Simulation summary

TbCuB5O10 in Ibam, No. 72, at 600 K; r²SCAN; wavenumber below which vibrational modes carry 50% of the heat current 99 1/cm; wavenumber below which vibrational modes carry 90% of the heat current 715 1/cm
MnP-type PdSn, at 300 K; r²SCAN; wavenumber below which vibrational modes carry 50% of the heat current 48 1/cm; wavenumber below which vibrational modes carry 90% of the heat current 116 1/cm
MgFe2O4 in Cmcm, No. 63, at 300 K; r2SCAN+U; wavenumber below which vibrational modes carry 50% of the heat current 89 1/cm; wavenumber below which vibrational modes carry 90% of the heat current 290 1/cm
O1-NiO2 in P-3m1, No. 164, at 600 K; r2SCAN+U+rVV10; wavenumber below which vibrational modes carry 50% of the heat current 184 1/cm; wavenumber below which vibrational modes carry 90% of the heat current 345 1/cm
Ca4P6N12S in I-43m, No. 217, at 300 K; r²SCAN; wavenumber below which vibrational modes carry 50% of the heat current 114 1/cm; wavenumber below which vibrational modes carry 90% of the heat current 461 1/cm
YInBr6 in C2, No. 5, at 300 K; r2SCAN+rVV10; wavenumber below which vibrational modes carry 50% of the heat current 24 1/cm; wavenumber below which vibrational modes carry 90% of the heat current 66 1/cm
BaAu2GeSe2S2 in C2, No. 5, at 600 K; r2SCAN+rVV10; wavenumber below which vibrational modes carry 50% of the heat current 25 1/cm; wavenumber below which vibrational modes carry 90% of the heat current 63 1/cm
Sr6TeSe2S3 in C2/m, No. 12, at 300 K; r2SCAN+rVV10; wavenumber below which vibrational modes carry 50% of the heat current 48 1/cm; wavenumber below which vibrational modes carry 90% of the heat current 104 1/cm
α-MgH2 in P42/mnm, at 600 K; r²SCAN; wavenumber below which vibrational modes carry 50% of the heat current 150 1/cm; wavenumber below which vibrational modes carry 90% of the heat current 492 1/cm
SrCa3S4 in Cmmm, at 300 K; r²SCAN; wavenumber below which vibrational modes carry 50% of the heat current 72 1/cm; wavenumber below which vibrational modes carry 90% of the heat current 179 1/cm
EuVO4 in I41/a, at 600 K; r²SCAN; wavenumber below which vibrational modes carry 50% of the heat current 64 1/cm; wavenumber below which vibrational modes carry 90% of the heat current 263 1/cm
LaBS3 in P21/m, No. 11, at 300 K; r²SCAN; wavenumber below which vibrational modes carry 50% of the heat current 50 1/cm; wavenumber below which vibrational modes carry 90% of the heat current 206 1/cm
zeta-Fe2N-type W2C, at 600 K; r²SCAN; wavenumber below which vibrational modes carry 50% of the heat current 91 1/cm; wavenumber below which vibrational modes carry 90% of the heat current 174 1/cm
AgMnCr4S8 in F-43m, No. 216, at 600 K; r²SCAN; wavenumber below which vibrational modes carry 50% of the heat current 40 1/cm; wavenumber below which vibrational modes carry 90% of the heat current 145 1/cm
ilmenite-type CaSnO3, at 300 K; r²SCAN; wavenumber below which vibrational modes carry 50% of the heat current 66 1/cm; wavenumber below which vibrational modes carry 90% of the heat current 200 1/cm
Zn3WN4 in I-42m, No. 121, at 600 K; r²SCAN; wavenumber below which vibrational modes carry 50% of the heat current 69 1/cm; wavenumber below which vibrational modes carry 90% of the heat current 150 1/cm
La2Ti2O7 in C2/m, No. 12, at 300 K; r²SCAN; wavenumber below which vibrational modes carry 50% of the heat current 56 1/cm; wavenumber below which vibrational modes carry 90% of the heat current 244 1/cm
monoclinic Sr2CoWO6, at 300 K; r2SCAN+U; wavenumber below which vibrational modes carry 50% of the heat current 58 1/cm; wavenumber below which vibrational modes carry 90% of the heat current 308 1/cm
LaNiO3 in R-3c, at 300 K; r2SCAN+U; wavenumber below which vibrational modes carry 50% of the heat current 153 1/cm; wavenumber below which vibrational modes carry 90% of the heat current 468 1/cm
AgInSiSe4 in I-4, at 600 K; r2SCAN+rVV10; wavenumber below which vibrational modes carry 50% of the heat current 22 1/cm; wavenumber below which vibrational modes carry 90% of the heat current 62 1/cm
Ca2GaNbO6 in P21/c, No. 14, at 300 K; r²SCAN; wavenumber below which vibrational modes carry 50% of the heat current 88 1/cm; wavenumber below which vibrational modes carry 90% of the heat current 238 1/cm
LaCrOS2 in Pnma, at 600 K; r²SCAN; wavenumber below which vibrational modes carry 50% of the heat current 63 1/cm; wavenumber below which vibrational modes carry 90% of the heat current 211 1/cm
Ca5N2S2 in C2/m, at 600 K; r²SCAN; wavenumber below which vibrational modes carry 50% of the heat current 64 1/cm; wavenumber below which vibrational modes carry 90% of the heat current 228 1/cm
TlRaIO6 in P312, No. 149, at 600 K; r²SCAN; wavenumber below which vibrational modes carry 50% of the heat current 35 1/cm; wavenumber below which vibrational modes carry 90% of the heat current 177 1/cm
orthorhombic BaF2 in Pnma, No. 62, at 300 K; r²SCAN; wavenumber below which vibrational modes carry 50% of the heat current 46 1/cm; wavenumber below which vibrational modes carry 90% of the heat current 138 1/cm
ordered Mg0.875Cd0.0625Zn0.0625O in P4/mmm, No. 123, at 300 K; r²SCAN; wavenumber below which vibrational modes carry 50% of the heat current 65 1/cm; wavenumber below which vibrational modes carry 90% of the heat current 269 1/cm
pyrite-type MgSe2, at 600 K; r²SCAN; wavenumber below which vibrational modes carry 50% of the heat current 64 1/cm; wavenumber below which vibrational modes carry 90% of the heat current 104 1/cm
ordered Sr0.75Ca0.25O in Cmmm, No. 65, at 300 K; r²SCAN; wavenumber below which vibrational modes carry 50% of the heat current 61 1/cm; wavenumber below which vibrational modes carry 90% of the heat current 158 1/cm
La3YFe4O12 in Pm, No. 6, at 600 K; r2SCAN+U; wavenumber below which vibrational modes carry 50% of the heat current 55 1/cm; wavenumber below which vibrational modes carry 90% of the heat current 232 1/cm
BaMg2(AsO4)2 in R-3, No. 148, at 300 K; r²SCAN; wavenumber below which vibrational modes carry 50% of the heat current 74 1/cm; wavenumber below which vibrational modes carry 90% of the heat current 309 1/cm
Hf5Te4 in I4/m, No. 87, at 600 K; r²SCAN; wavenumber below which vibrational modes carry 50% of the heat current 40 1/cm; wavenumber below which vibrational modes carry 90% of the heat current 106 1/cm
LiCaN in Pnma, No. 62, at 600 K; r²SCAN; wavenumber below which vibrational modes carry 50% of the heat current 106 1/cm; wavenumber below which vibrational modes carry 90% of the heat current 286 1/cm